| Formula | Symmetry | Case | Functional | Remark | Result |
|---|---|---|---|---|---|
| monoclinic HfO2 | P21/c | Sn on Hf's site next to interstitial O, charge +1, spin 1/2, about C1 symmetry, nucleus: O with 3 Hf at 2.07 to 2.13 Å and 1 O at 2.18 Å, 2.18 Å from the atom with the most spin | PBEsol on HSE06 geometries | - | isotropic hyperfine parameter a for ¹⁷O -23.6 MHz; A_dip(¹⁷O) (A∥ = A_iso + 2A_dip) -34.2 MHz; oxygen-17 quadrupole coupling constant (QCC) -2.30 MHz; N↑ − N↓ in the atom's Voronoi cell 0.214 electrons |
| corundum (Al2O3) | - | zinc-hydrogen pair (Zn_Al–H_i), charge +1, spin 1/2, about C1 symmetry, nucleus: O with 3 Al at 1.89 to 1.98 Å, with the most spin | r²SCAN on HSE06 geometries | in a test radical the isotropic part was over 25% off the all-electron value | isotropic hyperfine parameter a for ¹⁷O -81.7 MHz; A_dip(¹⁷O) (A∥ = A_iso + 2A_dip) -96.8 MHz |
| tetragonal HfSiO4 | No. 141 | substitutional lanthanum on the hafnium site, charge +1, spin 1, about C1 symmetry, nucleus: O with 1 Si at 1.66 Å and 2 Hf at 2.19 to 2.29 Å, 2.25 Å from the atom with the most spin | DD-PBE0 on HSE06 geometries | the defect's images may have set the spin's place | isotropic hyperfine parameter a for ¹⁷O -27.6 MHz; A_dip(¹⁷O) (A∥ = A_iso + 2A_dip) -28.9 MHz; N↑ − N↓ in the atom's Voronoi cell 0.344 electrons |
| monoclinic ZrO2 | No. 14 | niobium-silicon pair (Nb_Zr–Si_Zr), charge -1, spin 1, about C1 symmetry, nucleus: O with 2 Zr at 2.04 to 2.12 Å and 1 Nb at 2.18 Å, 2.18 Å from the atom with the most spin | DD-PBE0 on HSE06 geometries | - | isotropic hyperfine parameter a for ¹⁷O 1.00 MHz; A_dip(¹⁷O) (A∥ = A_iso + 2A_dip) 1.76 MHz; oxygen-17 quadrupole coupling constant (QCC) 1.18 MHz; N↑ − N↓ in the atom's Voronoi cell 0.051 electrons |
| hexagonal La2O3 | - | aluminum-aluminum pair (Al_La–Al_La), charge +1, spin 1/2, about C1 symmetry, nucleus: O with 1 Al at 1.77 Å and 3 La at 2.53 to 2.66 Å, 3.04 Å from the atom with the most spin, mean of 2 alike | DD-PBE0 on HSE06 geometries | - | isotropic hyperfine parameter a for ¹⁷O -3.28 MHz; A_dip(¹⁷O) (A∥ = A_iso + 2A_dip) -5.27 MHz; oxygen-17 quadrupole coupling constant (QCC) -1.30 MHz; N↑ − N↓ in the atom's Voronoi cell 0.028 electrons |
| HfZrO4 | No. 7 | lanthanum-vacancy pair (La_Zr–V_O), polar orthorhombic phase, Hf and Zr in alternate (001) planes, charge 0, spin 1/2, on the O site with 1 Hf and 2 Zr at a mean 2.11 Å, about C1 symmetry, nucleus: O with 2 Zr at 2.11 to 2.34 Å and 2 Hf at 2.16 to 2.20 Å, 2.2 Å from the atom with the most spin | HSE06 hybrid DFT | - | isotropic hyperfine parameter a for ¹⁷O -14.6 MHz; A_dip(¹⁷O) (A∥ = A_iso + 2A_dip) -5.27 MHz; oxygen-17 quadrupole coupling constant (QCC) -0.82 MHz; EFG asymmetry (Vxx − Vyy)/Vzz 0.88; N↑ − N↓ in the atom's Voronoi cell 0.082 electrons; atomic s spin population ρs (PAW sphere) 0.002 electrons |
| rock-salt MgO | - | fluorine-scandium pair (F_O–Sc_Mg), charge +1, spin 1/2, about C2v symmetry, nucleus: O with 6 Mg at 2.08 to 2.15 Å, 3.63 Å from the atom with the most spin, mean of 4 alike | DD-PBE0 on HSE06 geometries | - | isotropic hyperfine parameter a for ¹⁷O -0.93 MHz; A_dip(¹⁷O) (A∥ = A_iso + 2A_dip) -0.32 MHz; oxygen-17 quadrupole coupling constant (QCC) 0.40 MHz; N↑ − N↓ in the atom's Voronoi cell 0.002 electrons |
| cubic Y2O3 | Ia-3 | Si on Y's site next to Zr on Y's site, charge +1, spin 1/2, on the Y site with 6 O at a mean 2.28 Å and the Y site with 6 O at a mean 2.28 Å, about C1 symmetry, nucleus: O with 3 Y at 2.25 to 2.28 Å and 1 Zr at 2.27 Å, 2.27 Å from the atom with the most spin | DD-PBE0 on HSE06 geometries | this charge is never the stable one | isotropic hyperfine parameter a for ¹⁷O -12.8 MHz; A_dip(¹⁷O) (A∥ = A_iso + 2A_dip) -4.50 MHz; oxygen-17 quadrupole coupling constant (QCC) -1.28 MHz; N↑ − N↓ in the atom's Voronoi cell 0.070 electrons |
| monoclinic Ga2O3 | - | zinc-zirconium pair (Zn_Ga–Zr_Ga), charge +1, spin 1/2, on the Ga site with 4 O at a mean 1.84 Å and the Ga site with 6 O at a mean 2.00 Å, about C1 symmetry, nucleus: O with 3 Ga at 1.87 to 2.03 Å, 2.38 Å from the atom with the most spin | r²SCAN on HSE06 geometries | in a test radical the isotropic part was over 25% off the all-electron value | isotropic hyperfine parameter a for ¹⁷O -61.5 MHz; A_dip(¹⁷O) (A∥ = A_iso + 2A_dip) -44.8 MHz |
| α-quartz SiO2 | No. 154 | aluminum-gallium pair (Al_Si–Ga_Si), charge -1, spin 1/2, about C1 symmetry, nucleus: O with 1 Si at 1.58 Å and 1 Al at 1.70 Å, 2.71 Å from the atom with the most spin | DD-PBE0 on HSE06 geometries | - | isotropic hyperfine parameter a for ¹⁷O -1.59 MHz; A_dip(¹⁷O) (A∥ = A_iso + 2A_dip) -2.95 MHz; oxygen-17 quadrupole coupling constant (QCC) -3.75 MHz; N↑ − N↓ in the atom's Voronoi cell 0.013 electrons |
| rutile TiO2 | P42/mnm | Co on Ti's site, charge +1, spin 1, about C1 symmetry, nucleus: O with 3 Ti at 1.94 to 1.98 Å, 2.83 Å from the atom with the most spin | HSE06 hybrid DFT | this charge is never the stable one | isotropic hyperfine parameter a for ¹⁷O -1.89 MHz; A_dip(¹⁷O) (A∥ = A_iso + 2A_dip) -1.55 MHz; oxygen-17 quadrupole coupling constant (QCC) 1.80 MHz; EFG asymmetry (Vxx − Vyy)/Vzz 0.81; N↑ − N↓ in the atom's Voronoi cell 0.016 electrons; atomic s spin population ρs (PAW sphere) 0.001 electrons |
| wurtzite ZnO | No. 186 | lithium-sulfur pair (Li_Zn–S_O), charge 0, spin 1/2, about Cs symmetry, nucleus: O with 1 Li at 1.87 Å and 3 Zn at 1.94 to 1.95 Å, 3.19 Å from the atom with the most spin, mean of 2 alike | DD-PBE0 on HSE06 geometries | this charge is never the stable one | isotropic hyperfine parameter a for ¹⁷O -9.33 MHz; A_dip(¹⁷O) (A∥ = A_iso + 2A_dip) -8.61 MHz; oxygen-17 quadrupole coupling constant (QCC) 2.71 MHz; N↑ − N↓ in the atom's Voronoi cell 0.050 electrons |
| bixbyite In2O3 | Ia-3 | Br on O's site, charge +2, spin 1/2, about C1 symmetry, nucleus: O with 4 In at 2.27 to 2.54 Å and 1 Br at 2.36 Å, with the most spin | PBEsol on HSE06 geometries | - | isotropic hyperfine parameter a for ¹⁷O -41.9 MHz; A_dip(¹⁷O) (A∥ = A_iso + 2A_dip) -74.3 MHz; oxygen-17 quadrupole coupling constant (QCC) -7.13 MHz; N↑ − N↓ in the atom's Voronoi cell 0.475 electrons |
| tetragonal GeO2 | - | substitutional iridium on the germanium site, charge +1, spin 1, about D2h symmetry, nucleus: O with 2 Ge at 1.89 to 1.95 Å and 1 Ir at 1.93 Å, 1.93 Å from the atom with the most spin, mean of 4 alike | r²SCAN on HSE06 geometries | in a test radical the isotropic part was over 25% off the all-electron value | isotropic hyperfine parameter a for ¹⁷O -9.66 MHz; A_dip(¹⁷O) (A∥ = A_iso + 2A_dip) -11.8 MHz |